Computed values

crystal; space group; case; method; remark; highest-frequency Γ mode without LO–TO splitting [cm⁻¹]
GaTeS; Cmcm; at 4.5 GPa; GGA-PBEsol; without LO-TO splitting; 291
Ta₆NiPt₃; Amm2, no. 38; +0.75% biaxial strain in the (100) plane; EAM (force field); without LO-TO splitting; 173
Ba3SrO4; Pm-3m; +1.5% shear strain between [110] and [001]; r2SCAN meta-GGA; without LO-TO splitting; 235
TaPSe; Immm, no. 71; -; SevenNet-0 (machine-learned potential); without LO-TO splitting; 386
AgIn₃As₂Se₂; P-4m2, no. 115; -; DFT-LDA; without LO-TO splitting; 226
K₂PbBr₄; C2/m, no. 12; -; rev-vdW-DF2; "doubtful: it relaxed to a cell whose proportions differ from the given one's by over 8%; without LO-TO splitting"; 137
MgLa2Y; P4/mmm; -; GGA-PBEsol; without LO-TO splitting; 190
SrMg₂Pb₂; I4/mmm, no. 139; -; HSE06 hybrid DFT; without LO-TO splitting; 278